Simulation summary

Within r2SCAN+rVV10 and r2SCAN, SnAg2CaSe4 (#23) is found to have an elastic constant (C44) of 3.7 GPa, an elastic constant (C55) of 10.7 GPa and an elastic constant (C66) of 3.0 GPa. Within r2SCAN+U, MnZn2O3 (#9) is found to have a mean phonon frequency (Zn) of 181 cm-1, a mean phonon frequency (Mn) of 194 cm-1 and a mean phonon frequency (O) of 436 cm-1. Within r2SCAN, Zn2PtSc3 (#164) is found to have a phonon energy below which half of the resistivity at 77 K lies of 7.0 meV. Within r2SCAN+SOC, Sr3Ca3SnS8 (R-3m) is found to have a undoped conductivity over relaxation time (900 K) of 0.00076 ×10¹⁸ per Ω m s. Al2GaN3 (#8) was studied in r2SCAN, where its electron Frohlich coupling equals 0.627, its electron polaron binding equals 66 meV, its electron polaron mass equals 0.31 m_e, its hole Frohlich coupling equals 1.79, its hole polaron binding equals 191 meV and its hole polaron mass equals 3.0 m_e. VHgO3 (#2) was studied in r2SCAN+rVV10, where its mean on site force constant (Hg) equals 137 N/m, its mean on site force constant (V) equals 644 N/m and its mean on site force constant (O) equals 246 N/m. ThTi2O6 (C2/m) (at 300 K) was studied in r2SCAN, where its median free path (heat carriers) equals 25 nm, its median speed (heat carriers) equals 2.9 km/s and its median lifetime (heat carriers) equals 9.7 ps. Within HSE06+SOC, hole transport in Ga3AsTeSe2 (#8) is found to have a Seebeck coefficient at 300 K (doping 1e+18 per cm³) of 435 μV/K, a Seebeck coefficient at 300 K (doping 1e+19 per cm³) of 245 μV/K, a Seebeck coefficient at 300 K (doping 1e+20 per cm³) of 97 μV/K and a Seebeck coefficient at 300 K (doping 1e+21 per cm³) of 24 μV/K. Within r2SCAN and HSE06, IrBiY2O8 (#65) is found to have a highest polar longitudinal frequency of 770 cm-1. Within r2SCAN, SrPtO3 (P63mc) (remark: has imaginary modes) is found to have a most imaginary phonon frequency of -134 cm-1, a highest phonon frequency of 653 cm-1 and a highest longitudinal phonon frequency at gamma of 653 cm-1. Electrons as charge carriers in tetragonal thallium monoselenide was studied in r2SCAN+SOC (remark: The undoped crystal's own electrons and holes change the coefficient by 10 μV/K or more up to 10¹⁸ per cm³ at 300 K, up to 10¹⁹ at 600 K and up to 10²⁰ at 900 K, and the second set's often at heavier doping and lower temperature too. Those values hang on the gap, and on giving electrons and holes the same relaxation time. r2SCAN usually makes a gap too narrow. HSE06 gives these bands a gap of 0.44 eV), where its highest power factor over relaxation time (300 K) equals 11 ×10¹⁰ W/(m K² s), its highest power factor over relaxation time (600 K) equals 32 ×10¹⁰ W/(m K² s) and its highest power factor over relaxation time (900 K) equals 53 ×10¹⁰ W/(m K² s). Within HSE06+SOC, cubic NiP2 (Pa-3) is found to have a undoped Seebeck coefficient with scattering by density of states (300 K) of 99 μV/K, a undoped Seebeck coefficient with scattering by density of states (600 K) of 86 μV/K and a undoped Seebeck coefficient with scattering by density of states (900 K) of 68 μV/K. Cd3MgO4 (#215) was studied in r2SCAN, where its strongest infrared line equals 374 cm-1, its strongest infrared line's intensity equals 2623 km/mol, its total infrared intensity equals 4227 km/mol and its highest polar longitudinal frequency equals 554 cm-1. Electrons in La3RhO6 (R-3) was studied in HSE06+SOC (remark: The electrons are so heavy that they may hop rather than move in bands, which the calculation assumes), where its Seebeck coefficient at 600 K (doping 1e+18 per cm³) equals -804 μV/K, its Seebeck coefficient at 600 K (doping 1e+19 per cm³) equals -606 μV/K, its Seebeck coefficient at 600 K (doping 1e+20 per cm³) equals -407 μV/K and its Seebeck coefficient at 600 K (doping 1e+21 per cm³) equals -205 μV/K. FeMgP4O12 (#15) was studied in r2SCAN+U, where its isochoric specific heat at 298 K equals 0.712 J/(g K). Electrons as charge carriers in Rb2U3O14Te2 (#2) was studied in HSE06+SOC (remark: The electrons are so heavy that they may hop rather than move in bands, which the calculation assumes), where its Seebeck coefficient at 300 K (doping 1e+18 per cm³) equals -747 μV/K, its Seebeck coefficient at 300 K (doping 1e+19 per cm³) equals -548 μV/K, its Seebeck coefficient at 300 K (doping 1e+20 per cm³) equals -348 μV/K and its Seebeck coefficient at 300 K (doping 1e+21 per cm³) equals -137 μV/K.